DFT results

## hexagonal Zr6Ge2Si [No. 189]
r2SCAN meta-GGA results
ρ_calc: 6.60 g/cm3
cohesive energy: 5.97 eV/atom
density of states at the Fermi level: 0.481 per eV per atom

## Th2RhCu2 [Cmcm], (010) surface
GGA-PBEsol results
surface energy σ: 1.05 J/m2

## trigonal Y2Mn3Te3O18 [No. 150], V_O^×, at the O-rich extreme
r²SCAN+rVV10 results
E_f: 2.46 eV

## PtReN2 [P63/mmc], (21-30) surface
GGA-PBEsol results
E_vac − EF: 4.83 eV

## rhombohedral ScZnAsS [No. 160]
HSE06+D3 results
net spin moment: 0.00 μ_B/atom

## cubic RbTaO3 [No. 221]
GGA-PBEsol results
E_f: -2.66 eV/atom

## monoclinic GeO2 [No. 10], Ag_i
r2SCAN meta-GGA results
relaxation volume Ω_rel of an interstitial silver atom: 7.7 Å³
difference in total cell magnetic moment (with minus without one interstitial Ag atom): 0.00 μB

## monoclinic Gd8Ta7ReO32 [No. 5]
r2SCAN meta-GGA results
incompressibility: 161 GPa

## monoclinic Ir2Si2O7 (1 1 1) surface [No. 12]
r2SCAN meta-GGA results
surface energy σ: 1.29 J/m2

## triclinic Mg4NbV4P15O48 (1 0 -1) surface [No. 1]
r²SCAN+U results
remark: perhaps lowered by a distortion
surface energy σ: 0.84 J/m2

## triclinic Ca5V4O15 [No. 1]
r2SCAN meta-GGA results
net spin moment: 0.00 μ_B/atom

## monoclinic Sc(O2)(OH)·3H2O [No. 8]
r²SCAN+rVV10 results
ρ_calc: 2.15 g/cm3
signed distance to the hull of all other phases (positive above): 115 meV/atom
cohesive energy: 4.07 eV/atom

## rhombohedral Sc2ZrC [No. 166]
r2SCAN meta-GGA results
incompressibility: 84 GPa

## HgZnTe2 [P-4m2]
r²SCAN+rVV10 results
ρ_calc: 6.93 g/cm3
signed distance to the hull of all other phases (positive above): 11 meV/atom
cohesive energy: 2.19 eV/atom

## monoclinic Pt2Cu (1 0 0) surface [No. 12]
r²SCAN+rVV10 results
surface energy σ: 2.05 J/m2

## Ca2MgCrN4 [I-4]
r²SCAN+rVV10 results
E_f: -0.99 eV/atom